compound, case, method, remark, "electron-impact ionization rate coefficient (Maxwellian electrons, kT = 2 eV) [m³/s]", "electron-impact ionization rate coefficient (Maxwellian electrons, kT = 3 eV) [m³/s]", "electron-impact ionization rate coefficient (Maxwellian electrons, kT = 5 eV) [m³/s]", "electron-impact ionization rate coefficient (Maxwellian electrons, kT = 10 eV) [m³/s]"
gaseous MnMe(CO)4, name: tetracarbonyl(methyl)manganese, binary-encounter-Bethe (BEB) theory on Hartree-Fock orbitals with an ωB97M-V threshold, not checked against measurements; Hartree-Fock's electronic state may differ from DFT's, 3.7e-16, 2.5e-15, 1.6e-14, 8.9e-14
gaseous SiMe2(SiH3), name: dimethyl(silyl)silicon, binary-encounter-Bethe (BEB) theory on Hartree-Fock orbitals with an ωB97M-V threshold, not checked against measurements, 7.7e-16, 4.5e-15, 2.4e-14, 1.1e-13